compound & symmetry & case & method & remark & result \\
\hline
amorphous mixed oxide of indium, gallium and zinc in the atomic proportions 4:2:3 & - & O atom (bonded to 3 In; 2.65 Å from the defect) at interstitial H (charge +1; as a hydroxyl; nearest metals In at 2.6 Å, In at 2.6 Å, In at 2.7 Å, Ga at 2.8 Å and In at 3.0 Å) & DFT-r2SCAN & such values missed their lab check; a learned potential made the glass & ¹⁷O NMR quadrupolar coupling parameter C_Q 5.73 MHz; EFG asymmetry parameter η 0.30 \\
amorphous InGaZnO4 & - & O atom (neighbours Ga at 1.85 Å (which has 4 O), Zn at 1.89 Å (3 O), Zn at 1.97 Å (4 O); 2.65 Å from the defect) at interstitial H (charge 0; as H on metal; nearest metals Zn at 1.7 Å, Zn at 1.7 Å, Ga at 3.1 Å, Ga at 3.2 Å and Zn at 3.4 Å) & LAK on r2SCAN geometries & a learned potential made the glass; the structure isn't a minimum in HSE06; this form is never the stable one in HSE06 & s-channel spin population in the atom's projector augmented-wave sphere 0.002 electrons; p component of the local spin magnetization in the PAW sphere 0.077 electrons \\
bare (110)-oriented molybdenum surface & - & surface Mo atom (bonded to 10 Mo, and to C of the adsorbate; level with the adsorbate-free surface's top heavy atom; one of 3 alike) beside the adsorbed product of the step SiMe3* → SiMe2* + Me* (earlier: SiMe3(NMe2) dissociates at its bond to NMe2), coverage 0.89 per nm² & RPBE ΔSCF on r2SCAN+rVV10 geometries & its lab check passed, but had no case like this; the product may have lower forms & molybdenum 3d5/2 electron binding energy below the Fermi level after calibration against a single experimental peak 227.74 eV; molybdenum 3d5/2 core-electron binding energy shift (ΔCEBE) from the same level in the substrate -0.16 eV \\
HfO2 & Pca21 & vacancy of O, on the O site with 4 Hf neighbours at a mean 2.18 Å, net spin 0 μB at charge 0 and 1 μB at charge -1 & DFT-r2SCAN & this method missed its lab check & charge-state transition level (0/-1) referenced to the VBM 4.47 eV; charge-state transition level (0/-1) under the CBM 0.47 eV \\
Al$_2$O$_3$ (alumina) & - & recoil event initiated on the aluminum sublattice, corundum structure, bonded to 6 O, 190-atom cell at 0 K, kicked about 3° off the line of one of its bonds, away from that neighbour, 14° from pointing at a bonded neighbour, 61° from the c axis, on a line that passes 0.5 Å from the O atom 1.9 Å ahead, one trajectory after a recoil of 29.7 eV & PBEsol on r2SCAN geometries & not checked against measurements & total formation energy of the relaxed residual defects 10.60 eV \\
the reaction NH* → H* + N* on Rh(111) precovered with 13.9 F per nm² & - & 1.01 nm² cell & optB88-vdW//rev-vdW-DF2 & not checked against measurements; an adsorbed atom has sunk below the surface & reaction energy at infinite separation of the adsorbed species 1.33 eV \\
monoclinic gallium oxide & - & phosphorus incorporated on the oxygen sublattice, charge +2, spin 1/2, on the O site with 3 Ga at a mean 1.91 Å, about C1 symmetry, nucleus: O with 3 Ga at 1.85 to 1.95 Å, 2.76 Å from the atom with the most spin & r2SCAN on HSE06 geometries & this charge is never the stable one; in a test radical the isotropic part was over 25% off the all-electron value & isotropic hyperfine interaction with the oxygen-17 nucleus -21.3 MHz; electron–nuclear dipolar coupling constant T for ¹⁷O (A∥ = A$_{iso}$ + 2T) -7.22 MHz \\
gas-phase OH⁺ formation via e⁻ + Ru(OH)$_2$ → Ru(OH) + OH⁺ + 2e⁻ & - & - & r2SCAN-D4//ωB97X-D3(BJ) & not checked against measurements & thermochemical threshold at 0 K 17.08 eV \\
porous organosilicate glass (SiCOH) with two methyl groups to three Si (modelled as Si27C18O45H54) & - & reaction Si-O + HF → Si-F + H-O of one molecule with one Si-O bond, at one 1.63 Å bond picked for a low product, with the attacked Si bonded to 3 O and 1 C, and the leaving O to 2 Si at an angle of 138° to the bond & transition-state theory on r2SCAN+rVV10 & not checked against measurements; the glass is a bond-switching model; the highest of 2 saddles; no tunnelling or back reaction & decadic logarithm of the kinetic prefactor in s⁻¹ with the zero-point vibrational term at 25 °C 12.9; log10 of the first-order rate constant in s⁻¹ at 400 °C for a molecule adjacent to the bond 3.2; decadic logarithm of the rate in s⁻¹, normalised per bond, with the dissolved molecules in equilibrium with 1 bar of gas at 400 °C -0.8; decadic logarithm of the kinetic prefactor in s⁻¹ with the zero-point vibrational term at 400 °C 12.2; log10 of the first-order rate constant in s⁻¹ at 900 °C for a molecule adjacent to the bond 6.8; decadic logarithm of the rate in s⁻¹, normalised per bond, with the dissolved molecules in equilibrium with 1 bar of gas at 900 °C 1.9 \\
4H-silicon carbide & - & arsenic–nitrogen defect pair (As$_{Si}$–N$_{C}$), 4H polytype, charge +1, spin 1/2, on the hexagonal site of C and the quasi-cubic site of Si, about Cs symmetry, nucleus: C with 3 Si at 1.88 to 1.91 Å and 1 As at 1.92 Å, 1.92 Å from the atom with the most spin, mean of 2 alike & PBEsol on HSE06 geometries & - & ¹³C Fermi contact term a 12.3 MHz; ¹³C anisotropic hyperfine parameter b (A∥ = a + 2b) 4.83 MHz; site spin magnetisation (Voronoi-cell integration) 0.053 electrons \\
layer of CH$_3$O adsorbed on the silicon-terminated (210) face of HfSi (indexed with b < c < a) & - & 1.07 nm² cell & r2SCAN+rVV10//rev-vdW-DF2 & not checked against measurements; the surface itself rearranges & E$_f$/adsorbate (mean) at 9.4 per nm², gas references CH$_4$, H$_2$O and H$_2$ 0.19 eV \\
amorphous SiO$_2$ surface with OH at an areal density of 4.1 nm⁻² & - & adsorbed product of the step O-SiCl3* + H2O → O-SiCl2(OH)* + HCl (earlier: SiCl4 binds at O-H and loses Cl as HCl), coverage 0.69 per nm² & r2SCAN on r2SCAN+rVV10 geometries & one small patch, and a learned potential made the glass; the surface is metastable, as it has a lower form; the product may have lower forms & adsorbate-induced VL shift vs. the surface before adsorption 0.33 eV \\